DFT results

compound & case & method & remark & result \\
\hline
a-ZrO2/a-Al2O3 interface with a nearby oxygen vacancy & 5.4 Å into the amorphous ZrO2 from interface 1, total charge +1, reaction: H in the O vacancy → the vacancy + H on a nearby anion & DFT (r2SCAN) & one path at one site in one model; not checked against measurements & ETS − EIS 2.07 eV; reverse reaction barrier 0.07 eV; energy difference between final and initial states, E_f − Ei 1.99 eV \\
Si dangling bond back-bonded to three N atoms near the interface of Si3N4 on the polar faces of Al0.25Ga0.75N & 1.0 Å into the amorphous Si3N4 from interface 2, the N face, (000-1), of Al0.25Ga0.75N against Si3N4, total charge 0, reaction: Si• + H2O → Si-OH + H & DFT (r2SCAN) & one path at one site in one model; the released atom ends up bonded, not free; not checked against measurements & ETS − EIS 1.10 eV; reverse reaction barrier 0.79 eV; energy difference between final and initial states, E_f − Ei 0.31 eV \\
near-interface Si dangling bond with two C and one N back-bonds at nitrided SiO₂ on 4H-SiC(11-20) & 0.6 Å into the 4H-SiC from interface 1, total charge 0, reaction: Si-H → bare Si + H on a nearby anion & HISS & one path at one site in one model; the same calculation in HSE06 missed its lab check & ETS − EIS 3.18 eV \\
SiO2 on Si0.75Ge0.25(001) pseudomorphic to Si & Si dangling bond (backed by two Si and one Ge, a centre of the Pb family) near the interface, 0.9 Å into the Si0.75Ge0.25 from interface 1, total charge 0, reaction: Si-H → bare Si + H in a nearby bond & RPBE & one path at one site in one model; more than one step, with one saddle converged; the same calculation in HSE06 missed its lab check & ETS − EIS 2.32 eV \\
a regular Ga-O bond near the interface of amorphous HfO2 on amorphous InGaZnO4 & 1.4 Å into the amorphous InGaZnO4 from interface 1, total charge 0, reaction: among the atoms of Ga-O + H2, a step that breaks Ga-H, Ga-H and O-H and forms Ga-H, Ga-H and O-H & DFT (r2SCAN) & one path at one site in one model; a more direct path may be much lower; not checked against measurements & ETS − EIS 0.86 eV; reverse reaction barrier 1.26 eV \\
O vacancy near the interface between monoclinic HfO2(001) and amorphous SiO2, HfO2 on top & 2.2 Å into the amorphous SiO2 from interface 1, total charge 0, reaction: Si-Si + H2O → Si-OH + H-Si & DFT (r2SCAN) & one path at one site in one model; a route with other bond changes is lower; an end point may not be fully relaxed; may include a change elsewhere in the stack; not checked against measurements & ETS − EIS 1.52 eV; reverse reaction barrier 2.62 eV \\
defect-free O site near the all-amorphous interface of Al2O3 on InGaZn4O7 & 1.9 Å into the amorphous Al2O3 from interface 1, total charge +1, reaction: O-H → H on another O, sought towards the channel's middle & hybrid DFT (HSE06) & one path at one site in one model; not checked against measurements & ETS − EIS 1.60 eV \\
As dangling bond (backed by two Ga and one As) near the interface of Al2O3 on As-terminated GaAs(001) & 1.2 Å into the GaAs from interface 1, the upper As-terminated (001) face of GaAs against Al2O3, total charge 0, reaction: As• + H2 → As-H + H & LC-ωPBE & one path at one site in one model; the dangling bond's spin starts on another atom; a route with other bond changes is lower; the released atom ends up bonded, not free; not checked against measurements & ETS − EIS 0.76 eV; reverse reaction barrier 0.90 eV \\
a regular Al-O bond near the interface of amorphous Al2O3 on amorphous In3GaZn2O8 & 2.8 Å into the amorphous Al2O3 from interface 2, total charge 0, reaction: Al-O + H2 → Al-H + H-O & RPBE & one path at one site in one model; not checked against measurements & ETS − EIS 0.72 eV \\
O vacancy near the interface of nitrided SiO2 on Si(001) & 0.2 Å into the amorphous SiO2 from interface 1, total charge 0, reaction: Si-Si + H2 → Si-H + H-Si & HISS & one path at one site in one model; an end point may not be fully relaxed; more than one step, with one saddle converged; the path dips below its start; not checked against measurements & ETS − EIS 1.67 eV \\
O vacancy near the interface in HfO2/SiO2/Si(001) & 4.5 Å into the amorphous HfO2 from interface 2, the first interface of SiO2 with HfO2, total charge 0, reaction: the O vacancy + H2 → 2 H on its cations & r²SCAN+rVV10 & one path at one site in one model; not checked against measurements & ETS − EIS 0.27 eV; reverse reaction barrier 1.92 eV; energy difference between final and initial states, E_f − Ei -1.65 eV \\
near-interface Si dangling bond with three Si back-bonds at Al2O3/Si(001) & 0.9 Å into the Si from interface 1, the upper (001) face of Si against Al2O3, total charge 0, reaction: Si-H → bare Si + H in a nearby bond & hybrid DFT (HSE06) & one path at one site in one model; this method missed its lab check & ETS − EIS 1.98 eV \\